{"compound": "orthorhombic Al4Ni2ScLu", "space_group": "Amm2, no. 38", "system": "superlattice, 1/1 stacking", "method": "DFT (PBEsol)", "volume [Å³ per atom]": 16.1}
{"compound": "tetragonal Sn2Co4CuMn", "space_group": "P4/mmm, no. 123", "system": "superlattice, 2/2 stacking", "method": "HSE03", "remark": "doubtful: it relaxed to a cell whose proportions differ from the given one's by over 8%", "volume [Å³ per atom]": 14.7}